{"compound": "bare Cu(111)", "system": "ordered monolayer of the thiol C18H38S (R-SH → RS* + ½ H2, R = octadecyl)", "method": "rev-vdW-DF2", "remark": "this kind of calculation missed its lab check; without the metal adatoms that real thiolates bind", "packing density with the lowest energy per molecule (out of 3.64, 4.55 and 5.21) [molecules/nm²]": 3.64}